Within r2SCAN's bands fitted to HSE06's (with spin-orbit coupling), MgIn2GeN4 in I-42m is found to have a SOC-included HSE06 gap of the input bands of 1.98 eV.
the (012) TiSCl surface in Pmmn was studied in r2SCAN+rVV10, where its WF equals 5.27 eV.
Ni6ZnSb in Fm-3m was studied in DFT (r2SCAN), where its square root of the Fermi-surface average of v_F² equals 3.13 10⁵ m/s, its plasma frequency along the a axis equals 3.41 eV, its intraband plasma frequency for b-axis polarisation equals 3.41 eV and its c-axis plasma energy ħω_p equals 3.41 eV.
Fe2TiSi in Fm-3m was studied in DFT (r2SCAN), where its atomic volume equals 11.2 Å^3/atom.
Within r2SCAN+rVV10, Sr5Sn2As6 in Pbam is found to have an enthalpy of formation of -1.10 eV atom⁻¹.
GeO (germanium monoxide) in P212121 was studied in hybrid DFT (HSE06), where its computed Eg^dir equals 1.67 eV and its computed Eg^SOC equals 1.63 eV.
Within DFT (r2SCAN), MnCo5Al4 in P4/mmm is found to have an average interband ε2 from 800 to 2500 nm of 30.1, an average 700–1350 nm optical absorption per particle volume for a small spherical nanoparticle in water of 6.0 μm² per μm³ and an average 400–700 nm optical absorption per particle volume for a small spherical nanoparticle in water of 15.3 μm² per μm³.
Within DFT (r2SCAN), the (100) surface of HfZnAl2 in P4/mmm is found to have a surface energy per unit area of 1.82 J/m2.
Within DFT (r2SCAN), Y5AsS4 in Immm is found to have a ρph(300 K) along the most conductive axis of 24.29 μΩ·cm.
SrAu2O4 in I41/a was studied in DFT (r2SCAN), where its enthalpy of formation equals -1.25 eV atom⁻¹.
Cu2ZrTe3 in C2/m was studied in DFT (r2SCAN), where its average Te 3d5/2 screening shift equals 0.78 eV.
Within DFT (r2SCAN), Ba3Zn4 in Immm is found to have a bulk elastic modulus of 18 GPa.
La7Ni3 in P63mc was studied in DFT (r2SCAN), where its electrical resistivity due to phonon scattering at 300 K in the direction of highest conductivity (r²SCAN plus any spin-orbit coupling correction) equals 283.43 μΩ·cm.
Within r2SCAN+U, BiMg2FeO6 in R3 is found to have a computed Eg^dir of 1.71 eV.
Hf5Rh2In4 in Pbam was studied in DFT (r2SCAN), where its magnetic moment per atom equals 0.00 μB/atom.
NbSbO5 in C2/c (temperature: 300) was studied in Boltzmann equation in PET-MAD, on a structure that the potential relaxed and DFT didn't, where its MLIP-BTE average phonon linewidth normalized by frequency at 300 K equals 12.49 %.